First-principles data

We ran r2SCAN on r2SCAN+rVV10 geometries on a surface Mo atom (bonded to 10 Mo, and to C of the adsorbate; level with the adsorbate-free surface's top heavy atom; one of 2 alike) beside intact adsorbed RuCpEt(CO)2 on adsorbate-free Mo(110) (coverage 0.89 × 10¹⁴ cm⁻²) and found that its net Bader charge of the molybdenum atom in the ground state is 0.24 e, its Bader charge of Mo with the core hole (hole charge included) is -0.24 e and its initial-state Mo 3d5/2 CLS range over like atoms (max − min) is 0.21 eV.